HSE06 gives Au1 K1 Se2 (space group P4/mbm, No. 127) (-3% biaxial strain in the (100) plane, other dimensions held) a lowest q = 0 optical phonon frequency ν_opt (minus sign if imaginary) of 21.04 cm⁻¹.
PBEsol gives Ge1 Ti3 (space group Pm-3m, No. 221) a lowest q = 0 optical phonon frequency ν_opt (minus sign if imaginary) of 204.0 cm⁻¹.
r2SCAN gives LaY3Pd4O10 (space group Pm) (+1.2% biaxial strain in the (001) plane) a lowest q = 0 optical phonon frequency ν_opt (minus sign if imaginary) of 94.24 cm⁻¹, an average electronic part of the relative permittivity of 6.594 and a zero-frequency electronic refractive index (directional average) of 2.568.
SevenNet-l3i5 (machine-learned potential) predicts that PdNiGe (space group P4/nmm) has a lowest q = 0 optical phonon frequency ν_opt (minus sign if imaginary) of 80.22 cm⁻¹.
HSE12 predicts that Cu1 Ge1 P2 (space group I-42d, No. 122) (+2% biaxial strain in the (001) plane) has a lowest q = 0 optical phonon frequency ν_opt (minus sign if imaginary) of 100.8 cm⁻¹.
PBEsol gives Al2 N4 Sc1 Y1 (space group C2/m, No. 12) a lowest q = 0 optical phonon frequency ν_opt (minus sign if imaginary) of 188.0 cm⁻¹, an average electronic part of the relative permittivity of 8.147 and a zero-frequency electronic refractive index (directional average) of 2.854.
PET-OMat-S (machine-learned potential) gives Mg1 Sr4 Te5 (space group I4/mmm, No. 139) a lowest q = 0 optical phonon frequency ν_opt (minus sign if imaginary) of -108.8 cm⁻¹.
r2SCAN+D3(BJ) gives ordered Al0.5In0.5N (space group P-4m2, No. 115) (+2% uniaxial strain along [100]) a lowest q = 0 optical phonon frequency ν_opt (minus sign if imaginary) of 212.6 cm⁻¹, an average electronic part of the relative permittivity of 5.659 and a zero-frequency electronic refractive index (directional average) of 2.379.
PET-MAD-S 1.6 (machine-learned potential) predicts that CdBe4SSe4 (space group I-4m2) has a lowest q = 0 optical phonon frequency ν_opt (minus sign if imaginary) of 52.04 cm⁻¹.
PET-OMAD-S (machine-learned potential) gives Ca4NPTe (space group Cmcm) a lowest q = 0 optical phonon frequency ν_opt (minus sign if imaginary) of -39.29 cm⁻¹.
HSE06 predicts that Co1 Cu1 Ni1 Ta1 (space group Pmmm, No. 47) (remark: doubtful: a missing or small moment may come from starting with too little spin, or none) has a lowest q = 0 optical phonon frequency ν_opt (minus sign if imaginary) of 125.0 cm⁻¹.
PET-OMAD-S (machine-learned potential) gives Ta3 W2 (space group R-3m, No. 166) a lowest q = 0 optical phonon frequency ν_opt (minus sign if imaginary) of 124.2 cm⁻¹.
SevenNet-0 (machine-learned potential) gives PbNi2Sn2O7 (space group I4/mmm) (remark: not the ground state) a lowest q = 0 optical phonon frequency ν_opt (minus sign if imaginary) of -69.90 cm⁻¹.
PBEsol gives C2 Mo2 Si1 Ti1 (space group P63/mmc, No. 194) a lowest q = 0 optical phonon frequency ν_opt (minus sign if imaginary) of 81.49 cm⁻¹, a phonon-limited basal-plane resistivity at 300 K of 61.60 μΩ-cm, a phonon contribution to the c-axis resistivity at 300 K of 103.7 μΩ-cm, an e-ph coupling constant of 1.170 and an electronic mean free path ℓ at 300 K of 1.677 nm.
r2SCAN predicts that Ba1 Fe1 O6 S1 (space group P312, No. 149) has a lowest q = 0 optical phonon frequency ν_opt (minus sign if imaginary) of 98.53 cm⁻¹.
PBEsol predicts that Ge3S2Se (space group Cmcm) has a lowest q = 0 optical phonon frequency ν_opt (minus sign if imaginary) of -97.23 cm⁻¹.
PBEsol gives In1 O4 Sb1 (space group C2/m, No. 12) a lowest q = 0 optical phonon frequency ν_opt (minus sign if imaginary) of 75.26 cm⁻¹.
SG4 gives Al3 Pt1 Si2 Y3 (space group P-62m, No. 189) a lowest q = 0 optical phonon frequency ν_opt (minus sign if imaginary) of 111.7 cm⁻¹.
r2SCAN+D3(BJ) gives Ge1 Mg1 O8 P2 (space group C2/m, No. 12) (+1% uniaxial strain along [001]) a lowest q = 0 optical phonon frequency ν_opt (minus sign if imaginary) of 159.2 cm⁻¹, an average electronic part of the relative permittivity of 2.910 and a zero-frequency electronic refractive index (directional average) of 1.706.
PBEsol predicts that Ba1 Bi1 Br1 O2 (space group I4mm, No. 107) has a lowest q = 0 optical phonon frequency ν_opt (minus sign if imaginary) of 63.27 cm⁻¹, an average electronic part of the relative permittivity of 5.220, a zero-frequency electronic refractive index (directional average) of 2.285 and a linear birefringence (e-ray index minus o-ray index) of -0.238.
rVV10 gives S3 Se2 Sn3 Te1 (space group P3m1, No. 156) (on the lattice of Zr3S3Se2Te) a lowest q = 0 optical phonon frequency ν_opt (minus sign if imaginary) of 19.96 cm⁻¹.
vdW-DF2 gives NaPt2S3 (space group R-3m) a lowest q = 0 optical phonon frequency ν_opt (minus sign if imaginary) of 74.24 cm⁻¹.
r2SCAN predicts that Be1 Cd3 Te4 (space group I-42m, No. 121) has a lowest q = 0 optical phonon frequency ν_opt (minus sign if imaginary) of 41.96 cm⁻¹, an average electronic part of the relative permittivity of 7.460 and a zero-frequency electronic refractive index (directional average) of 2.731.
PET-MAD-S 1.6 (machine-learned potential) gives Ca1 F4 Rb2 (space group I4/mmm, No. 139) a lowest q = 0 optical phonon frequency ν_opt (minus sign if imaginary) of 58.49 cm⁻¹.